rupture of the silicon–oxygen bond of the low-k organosilicate model compound Si(CH3)F2-OSiH3 by HF in an aqueous medium (explicit solvation by 3 further H2O, 1 mol dm⁻³ etchant, by an associative mechanism) was studied in ωB97M-V/SMD//B3LYP-D4 (remark: this method missed its lab check), where its ΔEel(separated reactants → reactant complex) equals -18.5 kJ mol⁻¹, its ΔE_elec of TS1 (Si–F formation, 2 H transfers) vs. separated reactants equals -5.9 kJ mol⁻¹, its electronic energy of intermediate 1 (adduct) referenced to the infinitely separated reactants equals -20.5 kJ mol⁻¹, its electronic energy of TS2 (H transfer) relative to the separated reactants equals -4.1 kJ mol⁻¹, its electronic energy of the second intermediate (adduct) relative to the isolated reactants equals -11.8 kJ mol⁻¹ and its relative electronic energy of TS3 (Si-O scission, separated reactants set to zero) equals -10.6 kJ mol⁻¹. the reaction Zr(CH3)2Cp2* + H* → Zr(CH3)Cp2* + CH4* on Al-terminated D023-ZrAl3(110) was studied in optB88-vdW//rev-vdW-DF2 (remark: this method puts whole depositions too far uphill), where its reaction energy with each species adsorbed separately equals -0.88 eV.